Calculated properties

Q: What does HSE06 with spin-orbit coupling where it matters, at 300 K give for Sr3(BO3)As (P63/mmc)?
A: The electron density-of-states effective mass (HSE06) is 0.28 mₑ.

Q: What does hybrid DFT (HSE06) give for ZnBeSi2N4 (#26)?
A: The electron density-of-states effective mass (HSE06) is 0.47 mₑ, the N_v*K* (electrons, HSE06) is 0.9, the HSE06 electron effective mass along the lightest direction is 0.45 mₑ, the maximum eigenvalue of the electron effective mass tensor at the HSE06 level is 0.54 mₑ, the smallest HSE06 direct gap between the first and second conduction bands near the band edge is 1.34 eV and the assured electron Fermi-surface complexity factor N_v*K* at the HSE06 level is 0.9.

Task: estimate the HSE06 with spin-orbit coupling where it matters, at 300 K result for GaAlN2 (I-42d).
Answer: electron density-of-states effective mass (HSE06) 0.26 mₑ

Task: estimate the HSE06 with spin-orbit coupling where it matters, at 300 K result for BaMgO2 (P3121).
Answer: electron density-of-states effective mass (HSE06) 0.44 mₑ

Task: estimate the HSE06 with spin-orbit coupling where it matters, at 300 K result for Mg2CdO3 (#164).
Answer: electron density-of-states effective mass (HSE06) 0.33 mₑ

Task: estimate the HSE06 with spin-orbit coupling where it matters, at 300 K result for BeGeN2 (Pna21).
Answer: electron density-of-states effective mass (HSE06) 0.37 mₑ

Task: estimate the HSE06 with spin-orbit coupling where it matters, at 300 K result for Ba4Ge5Si3O20 (P1) (carriers: electrons).
Answer: electron density-of-states effective mass (HSE06) 0.51 mₑ

Q: What does HSE06 with spin-orbit coupling where it matters, at 300 K give for Ga2Al5IrO12 (#2)?
A: The electron density-of-states effective mass (HSE06) is 0.38 mₑ.

Q: What does HSE06 with spin-orbit coupling where it matters, at 300 K give for Lu4Sn3O12 (P-1) (carriers: electrons)?
A: The electron density-of-states effective mass (HSE06) is 0.38 mₑ.

Q: What does HSE06 with spin-orbit coupling where it matters, at 300 K give for Be2GeSi7O18 (#1) (carriers: electrons)?
A: The electron density-of-states effective mass (HSE06) is 0.68 mₑ.

Task: estimate the HSE06 with spin-orbit coupling where it matters, at 300 K result for Y2Zr2O7 pyrochlore.
Answer: electron density-of-states effective mass (HSE06) 0.73 mₑ

Task: estimate the HSE06 with spin-orbit coupling where it matters, at 300 K result for normal spinel MgGa2O4.
Answer: electron density-of-states effective mass (HSE06) 0.31 mₑ

Task: estimate the HSE06 with spin-orbit coupling where it matters, at 300 K result for Ag2HgSiO4 (#42).
Answer: electron density-of-states effective mass (HSE06) 0.33 mₑ

Task: estimate the HSE06 with spin-orbit coupling where it matters, at 300 K result for PtTiS4 (P-3m1) (carriers: electrons).
Answer: electron density-of-states effective mass (HSE06) 3.36 mₑ

Task: estimate the HSE06 with spin-orbit coupling where it matters, at 300 K result for PoO(TeO3) (Pnma).
Answer: electron density-of-states effective mass (HSE06) 1.80 mₑ

Task: estimate the HSE06 with spin-orbit coupling where it matters, at 300 K result for PbAs2O6 (P63/mcm).
Answer: electron density-of-states effective mass (HSE06) 0.37 mₑ

Task: estimate the HSE06 with spin-orbit coupling where it matters, at 300 K result for SrC2-II (C2/c).
Answer: electron density-of-states effective mass (HSE06) 0.58 mₑ

Task: estimate the HSE06 with spin-orbit coupling where it matters, at 300 K result for Sc4Sn3O12 (P-1) (carriers: electrons).
Answer: electron density-of-states effective mass (HSE06) 0.45 mₑ

Task: estimate the HSE06 with spin-orbit coupling where it matters, at 300 K result for YAsO4 (#14) (carriers: electrons).
Answer: electron density-of-states effective mass (HSE06) 0.47 mₑ

Q: What does HSE06 with spin-orbit coupling where it matters, at 300 K give for ScGa2RhO6 (#11) (carriers: electrons)?
A: The electron density-of-states effective mass (HSE06) is 3.23 mₑ.

Q: What does HSE06 with spin-orbit coupling where it matters, at 300 K give for GaPO4 (Pna21)?
A: The electron density-of-states effective mass (HSE06) is 0.57 mₑ.

Task: estimate the HSE06 with spin-orbit coupling where it matters, at 300 K result for α-TeO2 (#92).
Answer: electron density-of-states effective mass (HSE06) 3.51 mₑ

Task: estimate the HSE06 with spin-orbit coupling where it matters, at 300 K result for LaAuO2 (R-3m).
Answer: electron density-of-states effective mass (HSE06) 1.10 mₑ

Task: estimate the HSE06 with spin-orbit coupling where it matters, at 300 K result for Sr3W2O9 (#15).
Answer: electron density-of-states effective mass (HSE06) 1.28 mₑ